First-principles data

| compound | space group | case | method | atomic volume [A^3/atom] |
|---|---|---|---|---|
| BeTeO4 | I-4 | - | DFT-r2SCAN | 14.8 |
| LiBaYTe3 | Cmcm | - | DFT-r2SCAN | 32.7 |
| Sc2NiAl4Ge2 | I4/mmm | - | DFT-r2SCAN | 16.8 |
| Sc2WC2 | C2/c | - | DFT-r2SCAN | 14.0 |
| Y8Th4Co5Al | Immm | - | DFT-r2SCAN | 25.0 |
| Ra2Ba2AcIn2SnO10 | P4/mmm | no spin | DFT-r2SCAN | 17.4 |
| Bi3AsO6 | P-1 | - | DFT-r2SCAN | 18.1 |
| BaSr2Ca2Si2N6 | C2/c | - | DFT-r2SCAN | 16.1 |